First-principles data

Task: estimate the r2SCAN result for Rb2SrCr2O8 in R-3m.
Answer: elastic constant (C11) 60.9 GPa, elastic constant (C12) 36.2 GPa, elastic constant (C13) 27.5 GPa, elastic constant (C33) 80.6 GPa, elastic constant (C44) 20.6 GPa and elastic constant (C14) 0.2 GPa